Simulation summary

Within r2SCAN+SOC, orthorhombic ZrCu2In (space group #47) (remark: doubtful: it includes the strain energy of another functional's geometry) is found to have a formation energy of -0.09 eV per atom.

orthorhombic Ta6MoRh (space group #65) was studied in optPBE-vdW, where its formation energy equals -0.18 eV per atom.

HfMo3C2N2 (space group P3m1) was studied in r2SCAN-L (remark: doubtful: it includes the strain energy of another functional's geometry), where its formation energy equals -0.42 eV per atom.

Within r2SCAN+rVV10, tetragonal MgZn4Te5 (space group #119) is found to have a formation energy of -0.62 eV per atom.